Simulation summary

r2SCAN+U gives BaLa3Mn4O10 (Cc) a hole mass (along c) of 0.18 m_e and a hole mass (along b) of 1.6 m_e. r2SCAN+rVV10 gives Rb4PdAs2S8 (P-1) a hole mass (at 6° from b) of 2.3 m_e, a hole mass (at 5° from the normal to the ab plane) of 6.3 m_e and a hole mass (at 9° from a) of 14 m_e. r2SCAN+rVV10 predicts that C4H8CuN2O6 (P21/c) has a hole mass (at 6° from [10−1]) of 15 m_e, a hole mass (along b) of 16 m_e and a hole mass (at 8° from [101]) of 27 m_e. DFT-r2SCAN gives Rh2O3(III)-type indium oxide a hole mass (along b) of 5.0 m_e, a hole mass (along a) of 7.7 m_e and a hole mass (along c) of 8.1 m_e. DFT-r2SCAN predicts that MgGe2Se3 (Immm) has a hole mass (along b) of 0.071 m_e, a hole mass (along c) of 0.38 m_e and a hole mass (along a) of 0.53 m_e. DFT-r2SCAN gives Rb2S2O3·H2O (C2/m) a hole mass (along b) of 2.5 m_e, a hole mass (along a) of 14 m_e and a hole mass (normal to the ab plane) of 22 m_e. DFT-r2SCAN predicts that Na2Ru(NO)(NO2)4(OH)·2H2O (C2/m) has a hole mass (along b) of 1.3 m_e and a hole mass (along c) of 2.6 m_e. DFT-r2SCAN predicts that KNa3Np2S6 (C2/m) has a hole mass (along b) of 3.0 m_e, a hole mass (at 3° from c) of 4.2 m_e and a hole mass (at 3° from the normal to the bc plane) of 9.1 m_e. DFT-r2SCAN gives stannite-type CuZn2GaS4 a hole mass (in the ab plane) of 1.2 m_e and a hole mass (along c) of 1.0 m_e. r2SCAN+U+rVV10 gives Tl2PbFeBr6 (P-1) a hole mass (at 27° from the normal to the ac plane) of 1.6 m_e, a hole mass (at 6° from a) of 3.0 m_e and a hole mass (at 8° from the normal to the ab plane) of 10 m_e. DFT-r2SCAN gives Cs2NpO4(O2) (Immm) a hole mass (along b) of 25 m_e and a hole mass (along a) of 29 m_e. r2SCAN+rVV10 predicts that K3PmDy2Se6 (C2/m) has a hole mass (along a) of 0.51 m_e, a hole mass (along b) of 0.51 m_e and a hole mass (normal to the ab plane) of 2.9 m_e. r2SCAN+U+rVV10 gives AgMnBr3 (C2/m) a hole mass (along a) of 0.90 m_e and a hole mass (along b) of 1.6 m_e. DFT-r2SCAN gives RbTbO2 (R-3m) a hole mass (in the ab plane) of 1.8 m_e and a hole mass (along c) of 3.6 m_e. r2SCAN+U+rVV10 gives MgMn2Br6 (C2/m) a hole mass (along b) of 0.63 m_e and a hole mass (along a) of 21 m_e. DFT-r2SCAN predicts that Fr3KF4 (Cmmm) has a hole mass (along a) of 1.5 m_e, a hole mass (along c) of 1.6 m_e and a hole mass (along b) of 9.8 m_e. r2SCAN+U gives Rb2MnU3O11 (R-3c) a hole mass (in the ab plane) of 3.8 m_e and a hole mass (along c) of 4.7 m_e. r2SCAN+rVV10 gives AgGaTe2 (I-42d) a hole mass (in the ab plane) of 0.52 m_e and a hole mass (along c) of 0.26 m_e. r2SCAN+rVV10 predicts that Cs2P3 (Fmmm) has a hole mass (along b) of 0.58 m_e, a hole mass (along c) of 1.0 m_e and a hole mass (along a) of 2.1 m_e. r2SCAN+rVV10 predicts that Ba4OS3 (Pmm2) has a hole mass (along c) of 0.69 m_e, a hole mass (along a) of 1.3 m_e and a hole mass (along b) of 3.3 m_e. r2SCAN+rVV10 predicts that C9H7ClN2O2 (P-1) has a hole mass (at 5° from a) of 1.0 m_e and a hole mass (at 3° from b) of 12 m_e. r2SCAN+rVV10 gives RbAtBr4 (C2/c) a hole mass (along b) of 2.3 m_e, a hole mass (at 7° from [101]) of 2.7 m_e and a hole mass (at 16° from [10−1]) of 3.6 m_e. DFT-r2SCAN gives Li3Gd(BO3)2 (P21/c) a hole mass (at 16° from a) of 3.1 m_e, a hole mass (along b) of 7.0 m_e and a hole mass (at 16° from the normal to the ab plane) of 14 m_e. r2SCAN+U+rVV10 gives CrNp2Cl8 (C2/m) a hole mass (along b) of 1.6 m_e.